- diamond cubic Si, (Al_Si–V_Si) defect complex, charge -2, spin 1/2, about C2h symmetry, nucleus: Si with 3 Si at 2.35 to 2.41 Å and 1 Al at 2.70 Å, 3.62 Å from the atom with the most spin, mean of 2 alike: HSE06 (remark: rough, as it's sensitive to the k-mesh; the isotropic part lacks core polarization) isotropic ²⁹Si hyperfine coupling a 22.7 MHz, axial ²⁹Si hyperfine coupling b (A∥ = a + 2b) 0.52 MHz